YbCl2 (space group Pbca), at 300 K; DFT (r2SCAN); a-axis κph within one 100 nm crystallite 1.3 W m-1 K-1; intragrain lattice thermal conductivity along b for a grain size of 100 nm 0.80 W m-1 K-1; κL ∥ c (within one 100 nm grain) 1.1 W m-1 K-1
Ca2In2S5 (space group P-3m1), at 300 K; r2SCAN+rVV10; a-axis κph within one 100 nm crystallite 7.2 W m-1 K-1; intragrain lattice thermal conductivity along b for a grain size of 100 nm 7.2 W m-1 K-1; κL ∥ c (within one 100 nm grain) 0.93 W m-1 K-1
neodymium magnesium tin oxide (Nd2MgSnO6) (space group P2_1/c), at 300 kelvin; DFT (r2SCAN); a-axis κph within one 100 nm crystallite 3.3 W m-1 K-1; intragrain lattice thermal conductivity along b for a grain size of 100 nm 2.9 W m-1 K-1; κL ∥ c (within one 100 nm grain) 3.2 W m-1 K-1
MgSnAsP (space group Cc), at 300 K; r2SCAN+rVV10; a-axis κph within one 100 nm crystallite 5.2 W m-1 K-1; intragrain lattice thermal conductivity along b for a grain size of 100 nm 4.6 W m-1 K-1; κL ∥ c (within one 100 nm grain) 5.4 W m-1 K-1